Computed values

DFT (PBEsol) gives diffusion of the interstitial N along the (011) twin boundary in C54 TiSi2 (with a the shortest axis and c the longest) (remark: not checked against measurements) a segregation energy relative to the same defect in bulk TiSi2 (negative = favourable) of -0.31 eV.